La substituting for Ca in BaSrCa2Pt in P2/m (1 in 12) was studied in vdW-DF-C09, where its density of states within about 0.4 eV of the Fermi level equals 0.738 states/eV per atom. Heusler VNi₂Al was studied in r2SCAN, where its theoretical band gap equals 0.00 eV. In experiments on it, the band gap is 0 eV (Heusler, a metal, no gap).